NaScZrO4 (space group Pmc2_1) by DFT-r2SCAN => me* along a 0.73 m0, electron effective mass along the c axis 12 m0, me* along b 46 m0
C15H12N2O4 (space group P-1) by r2SCAN+rVV10 => me* along a 9.2 m0
Rb2PbUSe4 (space group P2/m) by r2SCAN+rVV10 => me* along b 2.8 m0, electron effective mass along the c axis 7.5 m0
Gd3AcV4O16 (space group C222) by DFT-r2SCAN => me* along a 1.1 m0, me* along b 1.4 m0, electron effective mass along the c axis 1.4 m0
Rb3(B12H12)I (space group R-3m) by DFT-r2SCAN => in-plane (ab) electron effective mass 0.40 m0, electron effective mass along the c axis 0.51 m0
FrAuPo2 (space group P4/mbm) by r2SCAN+rVV10 => in-plane (ab) electron effective mass 1.8 m0, electron effective mass along the c axis 0.21 m0
C6H8BrNO (space group P2_1/c) by r2SCAN+rVV10 => me* along b 1.5 m0, me* along a 2.1 m0, effective electron mass along c* 18 m0
CsIBr6 (space group C2/m) by r2SCAN+rVV10 => electron effective mass in a direction tilted 23 degrees from the perpendicular to the ab plane 0.21 m0, me* along b 0.30 m0, me* (7° from [10−1]) 47 m0
Cs2TiSnO4 (space group Pmmn) by DFT-r2SCAN => me* along a 0.89 m0, me* along b 0.90 m0, electron effective mass along the c axis 2.0 m0
LiGaV4O8 (space group I-4) by r2SCAN+U => in-plane (ab) electron effective mass 14 m0, electron effective mass along the c axis 12 m0
KVHBP2O9 (space group P-1) by r2SCAN+U => me* along a 2.6 m0
Ag2MoI4O14 (space group C2/c) by DFT-r2SCAN => effective mass of electrons at an angle of 4° to the crystallographic c axis 1.4 m0, me* along b 8.2 m0, me* at 4° from the (100) plane normal 11 m0
NaZn2(SO3)2(OH)·H2O (space group P-1) by r2SCAN+rVV10 => electron effective mass at 17° from the b axis 2.3 m0, me* (29° from [10−1]) 3.8 m0, me* (12° from [101]) 4.9 m0
Ti2VO5 (space group C2/c) by r2SCAN+U => effective mass of electrons at an angle of 10° to the crystallographic c axis 1.2 m0, me* along b 1.7 m0, me* at 10° from the (100) plane normal 3.1 m0
C12H16CdK2N12O16 (space group C2/m) by r2SCAN+rVV10 => electron effective mass in a direction tilted 22 degrees from the perpendicular to the ab plane 1.3 m0, me* (9° from [10−1]) 9.6 m0, me* along b 44 m0
C10H10F2N2O4 (space group P2_1) by r2SCAN+rVV10 => me* along b 4.0 m0